Simulation summary

Mg3MnO4 in C2/m
functional: PBEsol
a-axis lattice constant: 10.03 Å
b: 2.999 Å
lattice constant c: 5.233 Å

Cd2Zn2Se3Te in Cm, (010)-oriented surface, 8.4 Å slab
functional: PBEsol
ionization potential (IP): 5.55 eV

Na2PdC2 in P-3m1, (11-20) surface, 6.7 Å film
functional: r2SCAN
surface energy per unit area: 0.51 J m-2

Sc2BC2 in I4/mmm, neutral Sc vacancy, 25-atom cell
functional: r2SCAN
mean radial displacement of the defect's first coordination shell (positive outward): 0.146 Å
greatest distance moved by any host atom: 0.284 Å